| formula | system | method | remark | result |
|---|---|---|---|---|
| otherwise H-covered Si(001) with a (2×1) reconstruction | reaction Ge2H6(g) → Ge2H5* + H* (dissociative adsorption) at the two atoms of one dimer (bare Si and bare Si), surface supercell of 2.36 nm² | HSE06-D3(BJ)//r²SCAN+rVV10 | not checked against measurements | E$_{ads}$ before reaction (negative = bound) -0.67 eV; overall reaction energy, from the separated reactants to the product -2.84 eV |
| β-Si3N4(0001) with 6.0 NH2 and 6.0 NH per nm² | etch step (*N)2(*NH)Si(NH2) + HF(g) → (*N)(*NH)SiF(NH2) + *NH (HF breaking the Si-N back bond (to *N)), 1.50 nm² cell | HSE06-D3(BJ)//r²SCAN+rVV10 | not checked against measurements | E$_{ads}$ before reaction (negative = bound) -0.72 eV |
| clean α-Al$_2$O$_3$(0001) surface | reaction Hf(NEtMe)4 → Hf(NEtMe)3* + NEtMe* (dissociative adsorption), surface supercell of 1.37 nm² | RPBE//r²SCAN+rVV10 | not checked against measurements | E$_{ads}$ before reaction (negative = bound) -2.35 eV; overall reaction energy, from the separated reactants to the product -2.15 eV; E(product, best site found) − E(separated reactants) -2.95 eV |
| 4H-polytype SiC, (000-1) surface with bilayer steps, remaining dangling bonds terminated by H | reaction PH3(g) → PH2* + H* (dissociative adsorption; PH2 goes to the Si atom and H to the C atom) at an atom of a step's edge and a top atom bonded to it (bare Si and bare C), surface supercell of 2.62 nm² | rev-vdW-DF2//r²SCAN+rVV10 | not checked against measurements | E$_{ads}$ before reaction (negative = bound) -0.73 eV; overall reaction energy, from the separated reactants to the product -2.76 eV |
| H-terminated Si(110) except at the reaction site | reaction AsH3(g) → AsH2* + H* (dissociative adsorption; AsH2 goes to the Si atom and H to the Ge atom) at two bonded surface atoms (bare Si and bare Ge), surface supercell of 1.25 nm² | HSE06-D3(BJ)//r²SCAN+rVV10 | not checked against measurements | E$_{ads}$ before reaction (negative = bound) -0.98 eV; overall reaction energy, from the separated reactants to the product -2.25 eV |
| (101) surface of α-cristobalite SiO$_2$ with a single-silanol density of 4.9 nm⁻² | etch step (*O)3GeF + H2O(g) → (*O)2GeF(OH) + *OH (H2O breaking the Ge-O back bond; Ge in place of the reacting Si atom), in-plane cell area of 1.63 nm² | rev-vdW-DF2//r²SCAN+rVV10 | not checked against measurements | adsorption energy E$_{ads}$ before reaction (negative = exothermic) -0.66 eV; energy of the product state with respect to the non-interacting reactants -0.03 eV; E(product) − E(separated reactants) at the best site found -0.21 eV |
| 2×1-reconstructed clean Si(001) | reaction SiH4(g) → SiH3* + H* (dissociative adsorption; SiH3 goes to the P atom and H to the Si atom) at the two atoms of one dimer (bare Si and bare P), surface supercell of 2.36 nm² | r²SCAN+rVV10 | not checked against measurements | E$_{ads}$ before reaction (negative = bound) -0.10 eV; overall reaction energy, from the separated reactants to the product -1.56 eV |
| Ge(110)-H surface | reaction SiCl4(g) + H* → SiCl3* + HCl(g) (exchange with a surface group; the two bonds swap partners) at a surface Ge atom, surface supercell of 1.36 nm² | HSE06-D3(BJ)//r²SCAN+rVV10 | not checked against measurements | E$_{ads}$ before reaction (negative = bound) -0.42 eV; reaction energy with both reactants and products at infinite separation 0.28 eV |